DFT results

## Ga2HfTi in I41md, tetragonal
DFT-r2SCAN results
number of electrons in occupied 4p states per Ga atom: 2.5
gallium 4p band centre (filled states only, Fermi level at zero): -2.73 eV